{"compound": "half-Heusler TiPtGe", "system": "+1.5% uniaxial strain along [110]", "method": "LDA", "hole mass (harmonic mean over directions) [m_e]": 0.658, "energy relative to the unstrained cell [meV/atom]": 2.174, "uniaxial stress, positive in tension [GPa]": 2.813}
{"compound": "PtZn2Ag2", "space_group": "Cm", "method": "PET-OMAD-S (machine-learned potential)", "remark": "without LO-TO splitting", "highest zone-center phonon frequency [cm⁻¹]": 190}
{"compound": "CoCu7", "space_group": "P2/m", "system": "on the lattice of AgCu7", "method": "BEEF-vdW", "net magnetic moment [μB per atom]": 0.17}
{"compound": "In5AlP5Sb", "space_group": "P3m1", "system": "-1% uniaxial strain along [1-100]", "method": "r2SCAN", "lattice constant a [Å]": 4.166, "lattice constant c [Å]": 20.72, "density [g/cm³]": 4.646, "mean distance to the nearest neighbour [Å]": 2.527, "shortest distance from P to its first shell of neighbours [Å]": 2.357, "longest distance from P to its first shell of neighbours [Å]": 2.573}
{"compound": "ZrCu4Al8", "space_group": "I4/mmm", "method": "PBEsol", "density of states within about 0.4 eV of the Fermi level [states/eV per atom]": 0.346, "shear modulus (Hill average) [GPa]": 63.83, "Young's modulus (Hill average) [GPa]": 162.8, "elastic constant C11 [GPa]": 201.7, "elastic constant C12 [GPa]": 91.84, "elastic constant C13 [GPa]": 69.65}
{"compound": "HfTiFe3Sb2", "space_group": "R3m", "method": "vdW-DF3-opt2", "volume [Å³ per atom]": 15.3}
{"compound": "PbGe3", "space_group": "P3m1", "system": "on the lattice of SnGe3", "method": "LDA", "density of states within about 0.2 eV of the Fermi level [states/eV per atom]": 0.260}
{"compound": "CdIrF6", "space_group": "R-3", "method": "PBEsol", "density of states within about 0.2 eV of the Fermi level [states/eV per atom]": 0.859, "spin polarisation near the Fermi level [%]": -97.72, "shear modulus (Hill average) [GPa]": 13.53, "Young's modulus (Hill average) [GPa]": 34.24, "elastic constant C11 [GPa]": 35.39, "elastic constant C12 [GPa]": 8.62}
{"compound": "Ba3As2S8", "space_group": "P-3m1", "system": "-1.5% biaxial strain in the (0001) plane", "method": "r2SCAN", "volume [Å³ per atom]": 26.4}
{"compound": "MnBeSe2", "space_group": "P-4m2", "system": "spins up-up-down", "method": "r²SCAN0", "largest spin moment on one atom [μB]": 4.490, "energy relative to the parallel start [meV per Mn atom]": -56.47}
{"compound": "NdCuIn3", "space_group": "I4mm", "method": "r2SCAN", "density of states within about 0.2 eV of the Fermi level [states/eV per atom]": 1.071, "spin polarisation near the Fermi level [%]": 68.71, "largest spin moment on one atom [μB]": 2.946}
{"compound": "TiSnPtSe6", "space_group": "P312", "method": "HSE06", "remark": "doubtful: it includes the strain energy of another functional's geometry", "formation energy [eV per atom]": -0.67}
{"compound": "InAl4PAs4", "space_group": "Imm2", "method": "MACE-MPA-0 (machine-learned potential)", "bulk modulus [GPa]": 78}
{"compound": "IrAg2CuAl4", "space_group": "P3m1", "method": "r2SCAN", "volume [Å³ per atom]": 15.7}
{"compound": "SrCrO2", "space_group": "P4/mmm", "system": "+2% biaxial strain in the (100) plane", "method": "HSE06", "lattice constant c [Å]": 3.501, "density [g/cm³]": 5.046, "mean distance to the nearest neighbour [Å]": 2.160, "shortest distance from Cr to its first shell of neighbours [Å]": 1.980, "longest distance from Cr to its first shell of neighbours [Å]": 2.037, "strain normal to the (100) plane [%]": -0.811}
{"compound": "Ti5Pt3Ni2Ge5", "space_group": "C2", "method": "HSE06", "lattice constant a [Å]": 12.97, "lattice constant b [Å]": 5.800, "lattice constant c [Å]": 9.167, "density [g/cm³]": 8.851, "mean distance to the nearest neighbour [Å]": 2.473, "β of the conventional cell [°]": 134.8}
{"compound": "Zn3SiGe2C3S3", "space_group": "P31m", "system": "P31m order with 33% unlike pairs", "method": "PBEsol", "volume [Å³ per atom]": 14.6}
{"compound": "In8Se3", "space_group": "R-3m", "method": "LDA", "computed band gap [eV]": 0.00}
{"compound": "Mn6NiBi2", "space_group": "P-62m", "method": "r²SCAN+rVV10", "computed band gap [eV]": 0.00}
{"compound": "Cd5HgSSe5", "space_group": "R3", "method": "PET-MAD-S 1.6 (machine-learned potential)", "lowest optical phonon at the zone centre (negative if imaginary) [cm⁻¹]": 28.03}
{"compound": "RuAgCo", "space_group": "P3m1", "method": "TM", "computed band gap [eV]": 0.00}
{"compound": "Hf2CrMn3", "space_group": "R-3m", "system": "+2.4% biaxial strain in the (10-10) plane", "method": "PBEsol", "remark": "doubtful", "energy relative to the unstrained cell [meV/atom]": 13.56}
{"compound": "AgBi2S3F", "space_group": "P2_1/m", "method": "PBEsol", "onset of strong absorption (10 per μm) [eV]": 1.702, "reflectance at 589 nm [%]": 48.43, "refractive index at 589 nm": 4.862, "extinction coefficient at 589 nm": 1.830, "refractive index at 193 nm": 1.213, "extinction coefficient at 193 nm": 1.937}
{"compound": "Mg3Pd2Zn", "space_group": "Cmmm", "method": "WC", "remark": "doubtful: it includes the strain energy of another functional's geometry", "formation energy [eV per atom]": -0.52}